PdV2AsTe (P21/m) by r2SCAN -> mean distance from the V site to its first shell of neighbours 2.691 Å